Simulation summary

GGA-PBEsol predicts that Ti7O3 [P63] has a shear modulus of 101 GPa and an E of 255 GPa.
r²SCAN gives CsK3Sn2Cl8 [P1] a shear modulus of 5 GPa and an E of 14 GPa.
r²SCAN predicts that Pt10Au5B2 [P31m] has a shear modulus of 45 GPa and an E of 127 GPa.
r²SCAN predicts that 1T-TaSe2 [P-3m1] has a shear modulus of 22 GPa and an E of 53 GPa.